Relaxed structures from a DFT study of ZnEt2 adsorbed on bare InAs(110)

They can include metastable forms and reference structures, such as a clean host or a free molecule. Learned potentials proposed many of the starting structures, and made any amorphous part.

A slab (As30C4H10In30Zn), relaxed in r2SCAN+rVV10 with the first 24 atoms held:
75
Lattice="12.9027 0 0 0 12.1648 0 0 0 33" pbc="T T F"
As 2.15 1.718 5.001
As 6.451 1.719 5
As 10.752 1.718 5.001
As 2.151 7.801 5
As 6.451 7.801 5
As 10.752 7.801 5
In 0 0.429 5.724
In 4.301 0.43 5.723
In 8.601 0.43 5.723
In 0 6.512 5.723
In 4.301 6.512 5.723
In 8.602 6.512 5.723
In 2.15 3.001 7.326
In 6.451 3 7.326
In 10.753 3.001 7.326
In 2.151 9.083 7.326
In 6.451 9.083 7.326
In 10.752 9.083 7.326
As 0 4.536 7.421
As 4.301 4.535 7.42
As 8.602 4.535 7.42
As 0 10.617 7.421
As 4.301 10.618 7.421
As 8.602 10.618 7.421
As 6.445 1.515 9.539
As 2.141 1.54 9.563
As 10.753 1.54 9.56
In 0.006 6.087 9.566
In 4.302 6.096 9.552
In 8.609 6.101 9.551
As 2.155 7.646 9.573
As 6.454 7.644 9.569
As 10.761 7.642 9.569
In 4.284 12.144 9.575
In 8.61 12.147 9.57
In 12.897 12.145 9.573
In 6.46 3.022 11.711
As 0.001 4.543 11.71
As 4.303 4.548 11.676
As 8.607 4.537 11.657
As 4.317 10.629 11.743
As 8.601 10.61 11.722
As 12.889 10.592 11.714
In 2.156 3.017 11.78
In 10.756 3.01 11.779
In 10.73 9.043 11.843
In 2.156 9.087 11.826
In 6.457 9.058 11.834
In 0.031 0.421 13.38
In 8.67 0.443 13.386
In 4.302 0.476 13.407
In 12.867 6.508 13.429
In 4.269 6.461 13.459
In 8.537 6.326 13.56
As 10.802 1.734 14.118
As 2.152 1.751 14.126
As 6.506 1.752 14.06
As 10.688 7.74 14.147
As 2.124 7.788 14.137
As 6.424 7.772 14.138
H 4.178 4.281 14.848
H 9.488 4.605 15.018
Zn 6.716 4.383 15.236
C 4.815 4.534 15.71
C 8.643 4.542 15.718
H 8.734 3.494 16.045
H 4.591 5.567 16.01
H 4.636 2.549 16.597
H 8.777 6.543 16.609
C 4.433 3.59 16.859
C 8.845 5.492 16.903
H 3.371 3.659 17.109
H 9.822 5.35 17.374
H 8.086 5.335 17.674
H 5 3.817 17.765

A slab (As30C4H10In30Zn), relaxed in r2SCAN+rVV10 with the first 24 atoms held:
75
Lattice="12.9027 0 0 0 12.1648 0 0 0 33" pbc="T T F"
As 2.15 1.718 5.001
As 6.451 1.719 5
As 10.752 1.718 5.001
As 2.151 7.801 5
As 6.451 7.801 5
As 10.752 7.801 5
In 0 0.429 5.724
In 4.301 0.43 5.723
In 8.601 0.43 5.723
In 0 6.512 5.723
In 4.301 6.512 5.723
In 8.602 6.512 5.723
In 2.15 3.001 7.326
In 6.451 3 7.326
In 10.753 3.001 7.326
In 2.151 9.083 7.326
In 6.451 9.083 7.326
In 10.752 9.083 7.326
As 0 4.536 7.421
As 4.301 4.535 7.42
As 8.602 4.535 7.42
As 0 10.617 7.421
As 4.301 10.618 7.421
As 8.602 10.618 7.421
As 2.143 7.596 9.538
In 0.001 0.014 9.552
In 4.308 0.02 9.551
In 8.608 0.005 9.566
As 2.152 1.562 9.569
As 6.46 1.56 9.569
As 10.757 1.565 9.573
In 4.308 6.064 9.569
In 8.595 6.062 9.573
In 12.885 6.061 9.575
As 6.452 7.621 9.559
As 10.742 7.622 9.563
As 0.015 4.548 11.744
As 4.298 4.528 11.722
As 8.586 4.51 11.716
In 2.158 9.105 11.708
As 0.001 10.63 11.676
As 4.305 10.62 11.656
As 8.601 10.626 11.71
In 2.155 2.976 11.835
In 6.428 2.96 11.844
In 10.757 3.006 11.826
In 6.453 9.092 11.778
In 10.756 9.1 11.779
In 8.564 0.427 13.428
In 4.368 6.526 13.384
In 8.632 6.505 13.379
In 0 6.561 13.407
In 12.87 0.38 13.457
In 4.233 0.238 13.565
As 2.12 1.69 14.139
As 6.384 1.656 14.147
As 10.724 1.705 14.137
As 2.204 7.838 14.058
As 6.499 7.817 14.117
As 10.753 7.836 14.126
H 12.774 10.378 14.852
H 5.192 10.684 15.02
Zn 2.412 10.47 15.229
C 0.514 10.62 15.714
C 4.341 10.63 15.712
H 4.418 9.581 16.04
H 0.295 11.65 16.026
H 4.493 0.464 16.602
H 0.335 8.626 16.58
C 0.136 9.664 16.855
C 4.539 11.578 16.899
H 11.978 9.735 17.11
H 5.506 11.421 17.384
H 3.766 11.435 17.658
H 0.709 9.88 17.759

A slab (As30C4H10In30Zn), relaxed in r2SCAN+rVV10 with the first 24 atoms held:
75
Lattice="12.9027 0 0 0 12.1648 0 0 0 33" pbc="T T F"
As 2.15 1.718 5.001
As 6.451 1.719 5
As 10.752 1.718 5.001
As 2.151 7.801 5
As 6.451 7.801 5
As 10.752 7.801 5
In 0 0.429 5.724
In 4.301 0.43 5.723
In 8.601 0.43 5.723
In 0 6.512 5.723
In 4.301 6.512 5.723
In 8.602 6.512 5.723
In 2.15 3.001 7.326
In 6.451 3 7.326
In 10.753 3.001 7.326
In 2.151 9.083 7.326
In 6.451 9.083 7.326
In 10.752 9.083 7.326
As 0 4.536 7.421
As 4.301 4.535 7.42
As 8.602 4.535 7.42
As 0 10.617 7.421
As 4.301 10.618 7.421
As 8.602 10.618 7.421
In 8.602 0.01 9.554
As 2.152 1.547 9.561
As 10.757 1.548 9.563
As 6.448 1.553 9.565
In 4.297 6.078 9.564
In 8.604 6.072 9.566
In 12.899 6.08 9.562
As 2.148 7.631 9.564
As 6.452 7.623 9.561
As 10.75 7.63 9.562
In 0.003 12.16 9.567
In 4.302 12.162 9.566
As 4.304 4.529 11.703
As 8.599 4.513 11.703
As 12.89 4.522 11.692
As 0.005 10.623 11.719
As 4.303 10.627 11.713
As 8.61 10.643 11.686
In 2.146 3.002 11.795
In 6.446 2.974 11.823
In 10.747 2.972 11.818
In 2.156 9.089 11.795
In 6.467 9.113 11.765
In 10.748 9.099 11.785
In 0.005 0.434 13.423
In 0.003 6.498 13.377
In 4.257 6.496 13.401
In 8.661 6.495 13.379
In 8.62 0.344 13.526
In 4.29 0.412 13.46
As 2.145 1.741 14.121
As 6.455 1.704 14.132
As 10.76 1.713 14.15
As 6.465 7.744 14.059
As 2.133 7.801 14.129
As 10.775 7.809 14.116
H 8.652 10.279 14.7
H 3.666 10.536 14.932
C 8.286 10.586 15.691
H 8.03 11.661 15.694
Zn 6.508 9.754 15.925
C 3.789 10.751 16.005
H 4.188 11.767 16.125
H 2.771 10.77 16.411
H 4.254 8.714 16.54
H 10.288 10.855 16.548
C 4.694 9.707 16.659
H 9.601 9.257 16.797
C 9.354 10.319 16.75
H 4.75 9.9 17.736
H 9.011 10.624 17.741

A slab (As30C4H10In30Zn), relaxed in r2SCAN+rVV10 with the first 24 atoms held:
75
Lattice="12.9027 0 0 0 12.1648 0 0 0 33" pbc="T T F"
As 2.15 1.718 5.001
As 6.451 1.719 5
As 10.752 1.718 5.001
As 2.151 7.801 5
As 6.451 7.801 5
As 10.752 7.801 5
In 0 0.429 5.724
In 4.301 0.43 5.723
In 8.601 0.43 5.723
In 0 6.512 5.723
In 4.301 6.512 5.723
In 8.602 6.512 5.723
In 2.15 3.001 7.326
In 6.451 3 7.326
In 10.753 3.001 7.326
In 2.151 9.083 7.326
In 6.451 9.083 7.326
In 10.752 9.083 7.326
As 0 4.536 7.421
As 4.301 4.535 7.42
As 8.602 4.535 7.42
As 0 10.617 7.421
As 4.301 10.618 7.421
As 8.602 10.618 7.421
As 2.151 7.61 9.55
In 0 0.01 9.555
In 4.301 0.01 9.555
In 8.603 0.002 9.565
As 2.151 1.56 9.569
As 6.452 1.555 9.567
As 10.753 1.556 9.567
In 4.309 6.068 9.569
In 8.603 6.07 9.566
In 12.896 6.069 9.57
As 6.455 7.625 9.561
As 10.75 7.625 9.561
As 0.007 4.536 11.724
As 4.296 4.536 11.724
As 8.603 4.511 11.701
In 2.152 9.101 11.743
As 0 10.624 11.678
As 4.304 10.624 11.678
As 8.603 10.624 11.71
In 2.152 2.984 11.83
In 6.443 2.986 11.821
In 10.764 2.986 11.822
In 6.452 9.091 11.785
In 10.754 9.092 11.785
In 8.604 0.428 13.422
In 4.336 6.528 13.401
In 8.604 6.497 13.374
In 12.87 6.528 13.401
In 0.008 0.349 13.481
In 4.297 0.35 13.481
As 2.152 1.695 14.137
As 6.444 1.698 14.137
As 10.764 1.697 14.137
As 2.152 7.807 14.079
As 6.479 7.812 14.121
As 10.728 7.813 14.121
H 4.705 10.245 14.843
H 12.508 10.245 14.848
Zn 2.156 10.394 15.351
C 0.229 10.535 15.705
C 4.083 10.535 15.701
H 4.364 11.559 15.989
H 12.85 11.558 15.994
H 0.121 8.559 16.632
H 4.195 8.56 16.629
C 4.441 9.598 16.869
C 12.779 9.597 16.874
H 5.508 9.63 17.106
H 11.712 9.629 17.113
H 0.426 9.861 17.78
H 3.894 9.863 17.777
